Crystal  Symmetry  Theory  Formation enthalpy [eV atom⁻¹]
Ni7IrAs7TeSe8  P1  OFR2  -0.34
TaCu3Po3Se  Pma2  r²SCAN  -0.20